Task: estimate the r2SCAN+rVV10 result for cubic perovskite TaSrO3 in Pm-3m (face: (1 0 0), rich: Sr).
Answer: γ_(100) (most stable termination, Sr-rich limit) 0.53 J/m2 and work function Φ of the lowest-energy (100) surface termination at the Sr-rich limit 1.86 eV